DFT results

We ran r²SCAN on CoGe2 (cobalt digermanide) in I4/mcm and found that its a is 5.709 Å, its c-axis lattice parameter is 5.028 Å, its mass density is 8.276 g/cm3, its mean nearest-neighbour distance is 2.488 Å and its mean interatomic distance between germanium and its 15 nearest neighbouring atoms is 2.860 Å. When CoGe2 (face-centered orthorhombic) is measured, the density is 7.5 g/cm³.